Computed values

r2SCAN run on Th2RuAl3 (P6_3/mmc, no. 194) finished: theoretical band gap = 0.00 eV
HSE06 run on Mg2ZnTe3 (Cc) finished: theoretical least direct gap = 2.85 eV, theoretical band gap with spin-orbit coupling = 2.56 eV, density = 4.28 g/cm³, energy above competing phases = 11 meV/atom